First-principles data

Compound, Symmetry, System, Method, Remark, Result
C8H7BrO2, P-1, -, r²SCAN+D3(BJ), doubtful, conduction-band effective mass 6.24 mₑ
ZrMo3S8, Imm2, +1% biaxial strain parallel to (010), rev-vdW-DF2, -, average volume per atom 19.0 Å^3/atom
MnNi7, Fm-3m, at 4 GPa, HSE06, -, theoretical bandgap 0.00 eV
TiIr2Ge, Fm-3m, keeping the FeIr2Ge lattice, vdW-DF2, -, density of states within about 0.2 eV of the Fermi energy 1.694 states/eV per atom; average vF 2.096 10⁵ m/s